Simulation summary

Task: estimate the r2SCAN on HSE06 geometries result for the Ga–Sc complex (Ga_Hf–Sc_Hf) in HfZrO4 (#7) (polar orthorhombic phase, Hf and Zr in alternate (001) planes, charge -1, spin 1/2, about C1 symmetry, nucleus: O with 1 Ga at 2.00 Å, 1 Zr at 2.34 Å and 1 Sc at 2.41 Å, with the most spin) (remark: this charge is never the stable one; in a test radical the isotropic part was over 25% off the all-electron value).
Answer: isotropic hyperfine parameter a for ¹⁷O -92.4 MHz and ¹⁷O anisotropic hfi parameter (A∥ − a)/2 -113 MHz

Q: What does r2SCAN ΔSCF give for a Zn atom (neighbours O at 1.99, 1.99, 2.12 and 2.41 Å; H at 1.69 Å; nearest metal In at 2.97 Å; 1.69 Å from the defect) at interstitial H (charge -1; as H on metal; nearest metals Zn at 1.7 Å, Zn at 1.9 Å, In at 2.3 Å, Zn at 2.5 Å and Zn at 3.1 Å) in amorphous InGaZnO_x (In/Ga/Zn molar ratio 5/1/6) (remark: not checked against measurements; a learned potential made the glass; usually not the lowest form at this charge; includes a lasting rearrangement of the glass; without the cell's charged background, about 0.2 eV higher per unit of positive charge)?
A: The Zn 2p core-level shift (CLS) from the mean Zn binding energy in the pristine film is 0.09 eV.

Task: estimate the LDA result for AbC/AbC-stacked HfSSe over HfSe2 (Se, Hf and S planes from the bottom up) (site order bottom to top, uppercase = anion, coherently strained layers) (remark: not checked against measurements; rough, as the gap is nearly or fully closed).
Answer: vacuum-aligned VBM (upper-side vacuum) -5.441 eV and E_CBM − E_vac (top side) -5.298 eV

Task: estimate the TASK result for oxygen interstitial near the heterointerface of an amorphous HfO2 film on amorphous InGaZn4O7 (depth of 0.5 Å in amorphous InGaZn4O7 from interface 1, 2 O neighbor(s) in charge state +2, 2 Hf and 1 Zn neighbor(s) in charge state -2) (remark: one site in one model; shallow levels aren't counted; includes a wider rearrangement of the stack; the defect moves or rebonds away from this site; its depth differs with its charge).
Answer: thermodynamically stable charge state with EF at the valence band maximum of amorphous InGaZn4O7 2 e and stable charge state at the CBM of amorphous InGaZn4O7 -2 e

Q: What does r²SCAN give for a Zn atom (bonded to 4 O; 2.84 Å from the defect) at an O vacancy with one H 2.4 Å away (charge -1; as H on metal; the missing O was bonded to 3 Ga; the metals nearest to the vacant site are Ga at 1.5 Å, Ga at 1.7 Å, Ga at 2.1 Å, Ga at 3.1 Å and Zn at 3.4 Å) in amorphous Ga-Zn oxide (Ga:Zn = 5:1) (remark: not checked against measurements; a learned potential made the glass; metals trap two of the electrons; without the cell's charged background, about 0.2 eV higher per unit of positive charge; with the core hole its sign may differ)?
A: The initial-state Zn 1s core-level binding energy shift relative to the Zn average in the defect-free film is -0.17 eV and the initial-state chemical shift of the Zn 1s XPS binding energy from the same atom's defect-free value is -0.04 eV.

Q: What does r2SCAN with a full core hole give for an O atom (neighbours In at 2.09 Å (which has 6 O), In at 2.13 Å (6 O), In at 2.28 Å (6 O), Zn at 2.32 Å (4 O)) in amorphous InGaZnO_x (In/Ga/Zn molar ratio 2/1/3) (defect-free, melt-quenched sample 6, broadened by 1 eV, energy scale aligned to the experimental peak of ZnO) (remark: not checked against measurements; a learned potential made the glass)?
A: The cross section at the 1st of 2 maxima in the O K-edge NEXAFS spectrum is 1.02 Mb and the O K-edge absorption cross section at the 2nd of 2 peaks is 0.78 Mb.

Task: estimate the r2SCAN+rVV10 result for a surface Hf atom (bonded to 6 O, and to O of the adsorbate; 1.8 Å below the adsorbate-free surface's top heavy atom) beside the adsorbed product of the step O-H* + O-Ti(OiPr)3* → (O)2Ti(OiPr)2* + iPrOH (earlier: Ti(OiPr)4 binds at O-H and loses OiPr as iPrOH) on HfO2(-111) (monoclinic, hydroxylated, 2.3 terminal OH nm⁻² + 2.3 bridging OH nm⁻²) (surface coverage 0.76 nm⁻²) (remark: the product may have lower forms).
Answer: d_min(Hf–O) 2.09 Å, length of the longest hafnium–oxygen bond 2.27 Å and length of the Hf-O bond to the adsorbed species 2.18 Å

Task: estimate the r2SCAN+rVV10 result for a gain peak (mostly the symmetric C-H stretch of CH3 bonded to N) in the infrared difference spectrum (after less before, reacting groups only, field normal to the surface, 20 cm-1 line width) of the step O-H* + Hf(NMe2)4 → O-Hf(NMe2)3* + HNMe2 on hydroxylated MgO(111), with 13.1 bridging OH per nm² (0.9 nm² cell) (remark: such values missed their lab check in r2SCAN+rVV10; the product may have lower forms).
Answer: harmonic frequency ω 2909 1/cm

Task: estimate the r²SCAN result for an In atom (bonded to 6 O at 2.10 to 2.26 Å) in amorphous indium gallium oxide with an atomic In:Ga ratio of 2:1 (non-defective cell, melt-quench realization 4) (remark: such values missed their lab check, which had only other elements; a learned potential made the glass).
Answer: nuclear quadrupole interaction constant C_Q(¹¹⁵In) -160 MHz and η (EFG) 0.73

Task: estimate the PW6B95-D3(BJ)//ωB97X-D3(BJ) result for the ligand-exchange pathway from SnCl4 + GeH4 to SnHCl3 + GeH3Cl in the gas phase (remark: not checked against measurements).
Answer: molar reaction enthalpy ΔrH at T = 298 K 2.9 kJ mol⁻¹

Task: estimate the optB88-vdW on rev-vdW-DF2 geometries result for an ordered monolayer of the thiol C8H18S (R-SH → RS* + ½ H2, R = octyl) on bare Pd(111) surface (5.09 × 10¹⁴ molecules/cm², 1 per cell) (remark: not checked against measurements; r2SCAN+rVV10's magnetism here may be an artefact; noisy by about 0.05 eV).
Answer: bare-surface work function Φ0 5.59 eV

Q: What does HSE06 ΔSCF on r2SCAN geometries give for the Ca–Cl complex (Ca_Al–Cl_O) in alpha-Al2O3 (charge 0, atom: Ca with 6 O at 2.02 to 2.85 Å and 1 Cl at 2.49 Å, part of the defect) (remark: such values missed their lab check, which had only other elements)?
A: The Ca 2p binding energy minus that of calcium substituting for aluminum in charge state -1 is 0.75 eV.

Q: What does TASK give for P_Si + H near the HfSiO4/Si(001) interface (3.2 Å below the upper HfSiO4/Si(001) interface (interface 1), in the Si) (remark: one site in one model; its depth differs with its charge; the same calculation in HSE06 missed its lab check)?
A: The (+2/0) charge transition level above the Si VBM is 0.26 eV.

Q: What does DD-r2SCAN give for W on Ge's site in diamond-cubic Ge (Fd-3m) (net spin 2 μB at charge 0 and 1 μB at charge -1) (remark: the spin is unsure; such barriers missed their lab check, and real ones can be far lower)?
A: The classical electron trapping barrier from configuration-coordinate potential energy curves, defect charge 0 before capture is 0.01 eV, the Eb (Marcus), electron capture, q = 0 is 0.01 eV, the classical hole-capture energy barrier from the crossing of the configuration-coordinate curves, initial charge -1 is 2.19 eV and the hole capture barrier from Marcus theory (initial charge state -1) is 1.72 eV.

Q: What does binary-encounter-Bethe (BEB) theory on G0W0 levels//ωB97X-D3(BJ) give for gaseous BCl(NEtMe) (name: chloro(ethylmethylamido)boron) (remark: not checked against measurements)?
A: The total ionisation cross section σ_ion for 70 eV electrons is 16.4 Å², the total ionisation cross section σ_ion for 100 eV electrons is 15.8 Å², the total ionisation cross section σ_ion for 200 eV electrons is 12.4 Å², the total ionisation cross section σ_ion for 500 eV electrons is 7.20 Å² and the total ionisation cross section σ_ion for 1000 eV electrons is 4.35 Å².

Q: What does LDA on r2SCAN+rVV10 geometries give for a free-standing (0001) film of 7 cation layers cut from α (corundum, R-3c) Al2O3 (indexed on a 4.8 × 4.8 × 13.0 Å cell, 2×2 cell, bare, doped with 2 Mg for Al and 1 O vacancy per 78 Å² cell, dopants in the second cation layer) (remark: not checked against measurements)?
A: The solution energy (taking up rock-salt MgO and giving off corundum) is 1.487 eV per Mg and the change in E_vac(dopant side) − E_vac(far side) due to doping is -0.10 eV.

Task: estimate the r2SCAN+rVV10 result for the band of the Mo-O stretch of O bonded to Mo (one mode per cell) at the reacting site after the step MoO2Cl* → MoO2* + Cl* (earlier: MoO2Cl2 dissociates at its bond to Cl) on bare Ru(0001) (1.0 nm² cell) (remark: such values missed their lab check in r2SCAN+rVV10; the product may have lower forms).
Answer: harmonic frequency ω 963 1/cm

Q: What does r2SCAN-D4//ωB97X-D3(BJ) give for the reaction of WCl4F2 with HF to form WCl3F3 and HCl in the gas phase (remark: the same calculation in ωB97M-V missed its lab check on activation energies)?
A: The singlet TS enthalpy relative to isolated reactants (T = 298 K) is 50.2 kJ mol⁻¹.

Q: What does r2SCAN+rVV10 give for a surface Si atom (bonded to 2 Si and Ge, and to O of the adsorbate; 0.7 Å below the adsorbate-free surface's top heavy atom) beside intact adsorbed EtOH on bare Si0.5Ge0.5(100), with buckled dimers (p(2×2)) (coverage 0.82 per nm²) (remark: one random arrangement of the alloy)?
A: The bonded Si–Si distance is 2.36 Å, the Si–Ge bond length is 2.49 Å and the length of the Si-O bond to the adsorbed species is 1.90 Å.

Task: estimate the r2SCAN+rVV10 result for the etch step SOCl2(g) → 2 Cl (each on 1 W) + SO (on 1 O) (SOCl2 breaking its S-Cl bond) on bare monoclinic WO3(001) (1.08 nm² cell) (remark: not checked against measurements).
Answer: ΔE_ads before reaction (negative if bound) -0.67 eV and E(product) − E(separated reactants) -0.70 eV

Q: What does HSE06 give for an O vacancy near the interface of orthorhombic HfO2(100) on amorphous SiO2 (3.0 Å into the orthorhombic HfO2 from interface 1, at a site bonded to 4 Hf) (remark: one site in one model)?
A: The integrated spin density in charge state -2 is 0.00 μ_B and the shortest Hf···Hf separation across the vacancy, charge state -2 is 3.28 Å.

Task: estimate the r2SCAN+rVV10//rev-vdW-DF2 result for CH2CCH2/NiAl(100) (Al-terminated) (remark: the same calculation in rev-vdW-DF2 missed its lab check).
Answer: adsorption energy (negative values indicate binding) -3.07 eV and ΔEf [CH4(g)/H2(g) reference] 2.13 eV

Task: estimate the HSE06 result for the Ge interstitial in rhombohedral perovskite LaAlO3 (at the lowest point of the migration energy curve) (remark: rough, as the host's stress is far from linear; depends on the cell's size; a rival form or path lies close; not checked against measurements).
Answer: lowest principal value of the force dipole tensor at defect charge q = 0 (positive when it dilates the crystal) 27.0 eV, intermediate eigenvalue of the elastic dipole tensor in charge state 0 (positive for lattice expansion) 32.5 eV and P1 in the 0 charge state (elastic dipole principal values ordered P1 ≥ P2 ≥ P3, positive for dilatation of the crystal) 41.5 eV

Q: What does ωB97M-V/C-PCM//B3LYP-D4 with no outer waters give for the anation of [In(H2O)6]³⁺ by CN⁻ in aqueous medium to yield [In(CN)(H2O)5]²⁺ and H2O (ligand, in any protonation state: cyanide) (remark: the same calculation in ωB97M-V/SMD missed its lab check)?
A: The common logarithm of the equilibrium binding constant at 25 °C is 18.5.